Al₂Cu (I4/mmm) / PBEsol / energy of formation -0.10 eV/atom; vs experiment: Al2Cu (I4/mcm): formation enthalpy = -9.75 kcal/mol (298 K)
AsBa₂BiSn (Cmc2₁) / PBEsol / energy of formation -0.78 eV/atom
NiPtSi₄ (P2₁2₁2) / rMS-RPBEl / energy of formation -0.30 eV/atom
CuMg₃Si₂Y₃ (P-62m) / HSE06 (remark: doubtful: it includes the strain energy of another functional's geometry) / energy of formation -0.59 eV/atom
Ag₂FeS₄Sn (Fmm2) / PET-OMat-S (machine-learned potential) / energy of formation -0.25 eV/atom; vs experiment: Ag2FeS4Sn (phase not stated): formation enthalpy = -345.3 kJ/mol (298 K, EMF)
Ni₂Pt₂Rh (C2/m) / rSCAN (remark: doubtful: it includes the strain energy of another functional's geometry) / energy of formation -0.06 eV/atom
Ag4Zn2TiGeS8 (C2) / AM05 (remark: doubtful: it includes the strain energy of another functional's geometry) / energy of formation -0.48 eV/atom
Ba₂O₆TaZr (Fm-3m) / r2SCAN / energy of formation -3.38 eV/atom
Cl₃PbTl (Pnma) / SCAN+rVV10 (remark: doubtful: it includes the strain energy of another functional's geometry) / energy of formation -1.28 eV/atom
Cu₂Se₃TeZnZr (Cm) / SevenNet-l3i5 (machine-learned potential) / energy of formation -0.56 eV/atom
CaGe₂ScZn₂ (P-3m1) / r2SCAN / energy of formation -0.59 eV/atom
CInMoNb (P-3m1) / RPA@r2SCAN / energy of formation -0.28 eV/atom
CoNi₅Si₆ (Pmm2) / mBEEF / energy of formation -0.42 eV/atom
Pd₃PtTi₄ (Fmm2) / PBEsol / energy of formation -0.67 eV/atom
InAl2GaAs2P2 (Cm) / r2SCAN / energy of formation -0.52 eV/atom
La2AgAuSn4 (Amm2) / HSE06 / energy of formation -0.57 eV/atom